Crystal  Space group  Case  Functional  Remark  Result
monoclinic Ga2O3  -  Bi_{Ga} defect, 6-fold O-coordinated Ga site, mean distance 2.00 Å, total magnetic moment 1 μB for q = +1 and 0 μB for q = 0  DD-r²SCAN  the host also self-traps holes; such values missed their lab check  vertical optical emission energy, defect to valence band, charge 0 before capture 1.75 eV; optical ionization energy (vertical) for hole detrapping from charge +1 3.85 eV
monoclinic HfO2  P21/c  Ba on Hf's site next to interstitial H, net spin 0 μB at charge +1 and 1 μB at charge 0  r2SCAN  one charge is never the lowest (negative U); such energies were too low in their lab check  vertical transition energy for radiative electron capture, initial charge state +1 0.37 eV
AsGa  -  Sn_{Ga}-V_{As} pair, N↑ − N↓ equivalent to 0 μB at q = +2 and 1 μB at q = +1  HISS  one charge is never the lowest (negative U); such values missed their lab check  vertical transition energy for radiative electron capture, initial charge state +2 0.30 eV; vertical photoionization energy for electron emission from charge state +1 1.16 eV; vertical optical emission energy, defect to valence band, charge +1 before capture 0.56 eV; optical ionization energy (vertical) for hole detrapping from charge +2 1.42 eV
4H-CSi  -  Al_{Si}-V_{C} pair, C_h–Si_k site pair, total magnetization 1 μ_B (q = 0) and 0 μ_B (q = -1)  r2SCAN  the spin is unsure; such energies were too low in their lab check  vertical transition energy for radiative electron capture, initial charge state 0 0.08 eV; vertical photoionization energy for electron emission from charge state -1 1.07 eV; vertical optical emission energy, defect to valence band, charge -1 before capture 1.54 eV; optical ionization energy (vertical) for hole detrapping from charge 0 2.53 eV
HfO4Zr  Pc  Mg_{Hf}-H_{i} pair, N↑ − N↓ equivalent to 1 μB at q = -2 and 0 μB at q = -3  DD-r²SCAN  one charge is never the lowest (negative U); a lower electronic state was found; the pair isn't bound at some charges; the host also self-traps holes; such values missed their lab check  vertical optical emission energy, defect to valence band, charge -3 before capture 1.24 eV
hexagonal La2O3  -  Ti_{La} defect, overall spin moment 1 μB when the defect charge is 0, 0 μB when it is -1, metastable arrangement when it is -1  HISS  a lower electronic state was found; the host also self-traps holes; such values missed their lab check  vertical optical emission energy, defect to valence band, charge -1 before capture 4.53 eV
bixbyite In2O3  Ia-3  N on O's site next to a vacancy of In, on the In site with 6 O neighbours at a mean 2.19 Å, net spin 1 μB at charge +3 and 0 μB at charge +2  r2SCAN  it has rearranged away from the named sites; one charge is never the lowest (negative U); the same atoms are lower as another defect; one charge would lose its carrier to a band; such energies were too low in their lab check  vertical transition energy for radiative electron capture, initial charge state +3 1.34 eV
InGaZnO4  P2/m  N on O's site next to Sn on In's site, with its cations ordered, on the In site with 6 O neighbours at a mean 2.19 Å and the O site with 1 Ga + 3 In neighbours at a mean 2.15 Å, net spin 1 μB at charge +1 and 0 μB at charge 0  HISS  the pair isn't bound at some charges; such values missed their lab check  vertical transition energy for radiative electron capture, initial charge state +1 1.18 eV; vertical photoionization energy for electron emission from charge state 0 3.65 eV; vertical optical emission energy, defect to valence band, charge 0 before capture 0.39 eV; optical ionization energy (vertical) for hole detrapping from charge +1 2.87 eV